First-principles data

[DFT-r2SCAN] CNNbTa in C2: crystallographic density D_x = 11.26 g/cc, ⟨d_NN⟩ = 2.187 Å, lattice constant a = 10.91 Å, b lattice parameter = 6.294 Å, unit-cell parameter c = 5.466 Å, conventional unit cell angle β = 109.5 °
[DFT-PBEsol] Cd3Te5Zn2 in Cm, -1.6% biaxial strain parallel to (100): average volume per atom = 30.7 Å3/atom
[DFT-HSE06] Mn2Te in Cmcm (remark: not the ground state; doubtful: it includes the strain energy of another functional's geometry): ΔH_f = 0.22 eV per atom
[DFT-PBEsol] GaGeSb in P-3m1: average volume per atom = 26.9 Å3/atom
[TPSS] TiMoTaC3 in C2: reflectance at 589 nm = 40.94 %, real part of the complex refractive index at 589 nm = 2.791, extinction coefficient at 589 nm = 2.128, real part of the complex refractive index at 193 nm = 1.927, extinction coefficient at 193 nm = 2.424
[r2SCAN+D3(BJ)] Hf2S4Se2Ta in P3m1 (remark: doubtful: it includes the strain energy of another functional's geometry): ΔH_f = -1.41 eV per atom
[MACE-MPA-0+D3(BJ) (machine-learned potential)] Ag2CdSnSe3Te in Cm (remark: without LO-TO splitting): highest Γ-point phonon frequency = 203 cm^-1
[DFT (LDA)] Hf6N6S2Te in P-31m (remark: doubtful: it includes the strain energy of another functional's geometry): ΔH_f = -1.93 eV per atom